## non-crystalline In-Ga oxide of metal composition In:Ga = 1:2, O atom (bonded to 3 Ga; 3.03 Å from the defect) at an O vacancy with one H 2.3 Å away (charge -1; as H on metal; the missing O was bonded to 1 In and 3 Ga; the metals nearest to the vacant site are Ga at 1.6 Å, Ga at 1.7 Å, Ga at 2.3 Å, In at 2.7 Å and Ga at 3.3 Å)
r²SCAN results
remark: not checked against measurements; a learned potential made the glass; metals trap two of the electrons, and in HSE06 such forms are almost never as stable as charge +1; without the cell's charged background, about 0.2 eV higher per unit of positive charge; with the core hole its sign may differ
initial-state O 1s binding-energy shift (relative to its element's mean in the defect-free film): 0.44 eV
initial-state O 1s binding-energy shift (relative to the same atom without the defect): 0.04 eV

## gas-phase ligand exchange Rh(hfac)(CO)2 + Si2H6 → RhH(CO)2 + CF3C(O)CHC(CF3)OSiH2SiH3, hfac: hexafluoroacetylacetonate
PBE0-D3(BJ)//ωB97X-D3(BJ) results
remark: not checked against measurements
transition-state enthalpy at 298 K (relative to the separated reactants, singlet path, step 1 of 2): 49.8 kJ/mol

## polar orthorhombic HfO<sub>2</sub> (space group 29) with cation-site Ca at 6.25% and compensating O vacancies on 3.12% of the O sublattice, (001) film, +2% biaxial strain, Hf<sub>30</sub>Ca<sub>2</sub>O<sub>62</sub> SQS cell, homogeneous polarization switching via the tetragonal phase
r²SCAN+rVV10 results
mean travel of the anions relative to the cations: 0.454 Å
effective charge of an anion over its travel: -1.86 e

## iridium monosilicide (space group Pnma), ruthenium-on-silicon substitution (Ru<sub>Si</sub>)
PBEsol on r²SCAN geometries results
remark: not checked against measurements
solution energy (against bulk Ru and bulk Si): 3.79 eV

## amorphous In-Ga-Zn oxide (In:Ga:Zn = 2:1:3), Ga atom (bonded to 5 O at 1.91 to 2.10 Å), defect-free, quenched sample 5
LAK on r²SCAN geometries results
remark: such values missed their lab check; a learned potential made the glass
quadrupole coupling C_Q of ⁷¹Ga: 13.4 MHz

## amorphous Ga-Zn oxide (Ga:Zn = 1:1), O atom (bonded to 2 Ga and 1 Zn at 1.85 to 1.98 Å), defect-free, quenched sample 8
LAK on r²SCAN geometries results
remark: such values missed their lab check; a learned potential made the glass
quadrupole coupling C_Q of ¹⁷O: 3.53 MHz

## reaction Al(C2H5)2(EtCp)* → Al(C2H5)2* + (EtCp)* on Al-terminated Ni2Al3(10-11)
harmonic transition-state theory on rev-vdW-DF2 results
remark: this method missed its lab check on barriers
log10 of the backward rate constant in s⁻¹ (300 °C, per site at unit coverages): 8.7
log10 of the reaction probability per collision from the gas (300 °C): 0.0

## titanium monoaluminide (space group P4/mmm), freestanding 1.85-nm-thick (111)-oriented thin film, hkl in the 4-atom cell basis, number of atomic layers = 8
PBEsol on rescaled r²SCAN geometries results
remark: a lower magnetic state may have been missed; functionals differ widely on its moments
density of states at the Fermi level: 1.01 states/(eV atom)

## 4H-SiC (P63mc) with Se on 2.78% of the Si sites (1.3×10²¹ cm⁻³), periodic array of neutral dopants, site beside 4 C (quasi-cubic), at the undoped r2SCAN lattice, lowest competing form, moved to the site beside 4 C (hexagonal), site symmetry 3m
r²SCAN results
remark: not checked against measurements
energy relative to the preferred form with site symmetry 3m: 0.20 eV
mean nearest-neighbor distance of Se: 2.106 Å
shortest nearest-neighbor distance of Se: 2.057 Å
longest nearest-neighbor distance of Se: 2.251 Å
displacement of Se from the lattice site: 0.03 Å

## Mg(C<sub>4</sub>H<sub>5</sub>O<sub>6</sub>)(H<sub>2</sub>O)<sub>5</sub>⁺ (aq), octahedral, singlet, ligand bound by 1 carboxyl O, protonated at alcohol O ×2 and carboxyl O; ligand, in any protonation state: L-tartrate
B3LYP-D4/C-PCM with no outer waters results
O-H bond length of the most positive H: 0.977 Å
zero-point energy: 594.8 kJ/mol
coordination number of Mg: 6

## otherwise H-terminated Si(001)-2×1, band of the wag of BH2 bonded to Ge and Si (mixed with the bend of SiH bonded to B and two Si; one mode per cell) at the reacting site after the step BH3(g) → BH2* + H* (at the two atoms of one dimer (bare Si and bare Ge)), lateral cell size 2.4 nm²
GGA-PBEsol results
remark: not checked against measurements; other bonds also changed, which the equation doesn't show; the product may have lower forms; rough, from few k-points
infrared intensity (per cell, summed over both in-plane directions): 40 km/mol

## the product complex of the gas-phase protolysis Rh(MeCp)(chd) + HI → Rh(chd)I + MeCpH, singlet; MeCpH: 1-methylcyclopentadiene, chd: 1,3-cyclohexadiene
ωB97X-D3(BJ) results
entropy at 298 K and 1 bar relative to the separated reactants: -164.1 J/(mol K)
total Hirshfeld charge on the first reactant's atoms: 0.27 e

## amorphous InGaZnO4 of low density (5.53 g/cm³), H atom (of a hydroxyl; nearest O at 1.002 and 1.64 Å; its O has Ga at 1.95 Å (which has 4 O), Zn at 1.98 Å (4 O)) at interstitial H (charge +1; as a hydroxyl; nearest metals Ga at 2.3 Å, Zn at 2.3 Å, Zn at 2.7 Å, Ga at 2.8 Å and In at 3.0 Å)
r²SCAN results
remark: such values missed their lab check, which had only other elements; a learned potential made the glass
quadrupole coupling C_Q of ²H: 0.189 MHz
field-gradient asymmetry η: 0.17

## alpha-aluminium oxide (space group R-3c), lanthanum–vacancy defect pair (La<sub>Al</sub>–V<sub>O</sub>), net magnetization 1 μB (q = -1), 0 μB (q = -2)
HISS results
remark: the spin is unsure; such barriers missed their lab check, and real ones can be far lower
classical capture barrier from the configuration-coordinate curves (electron capture at charge -1): 0.05 eV
Marcus capture barrier (electron capture at charge -1): 0.05 eV

## Mg adatom on Au(111)
RPBE results
remark: the same calculation in r2SCAN+rVV10 missed its lab check on metal adatoms
adsorption energy from the free atom (negative if bound): -1.529 eV

## rhodium aluminide (space group Pm-3m), W randomly substituted for Rh, 6.1 defects per 100 lattice sites, i.e. 12% of the Rh sublattice, static lattice, directionally averaged
r²SCAN + Kubo-Greenwood on PBEsol geometries results
residual resistivity: 136 μΩ cm
residual resistivity per defect concentration: 22 μΩ cm per % of sites